Calculated properties

crystal, system, method, remark, Sb 3d binding energy minus that of antimony substituting for aluminum in charge state +2 [eV]
rhombohedral perovskite LAO, "Sb replacing Al, charge 0, atom: Sb with 6 O at 2.08 to 2.18 Å, part of the defect", PBEsol ΔSCF on r²SCAN geometries, "such values missed their lab check, which had only other elements", -1.75